Calculated properties

HSE06 hybrid DFT gives CsAgGa2Br8 (space group P-3) a computed smallest direct gap of 3.85 eV and a computed band gap with SOC of 3.75 eV. r2SCAN+rVV10 gives C14H4N4F6 (space group P-1) a band-gap shift per unit pressure of -41.2 meV/GPa, a computed volumetric deformation potential of the energy gap of 0.56 eV, a computed direct band gap deformation potential ∂Eg,dir/∂ln V of 0.45 eV and a bulk modulus B of 13.6 GPa. r2SCAN+rVV10 gives CuS2 (space group Pa-3) a spectral position of the reflectivity minimum of 610 nm and a reflectivity at the bottom of the spectral dip of 5 %. r2SCAN shifted to the HSE06 gap + spin-orbit coupling predicts that orthorhombic sodium iridium hydride Na3IrH6 (space group Pnma, No. 62) has a zero-frequency electronic refractive index of 1.80, a high-frequency relative permittivity of 3.22, a n(589 nm) of 1.84, a Δn(λ → ∞) of 0.019, a Δn at 589 nm of 0.023 and an Abbe number Vd of 28.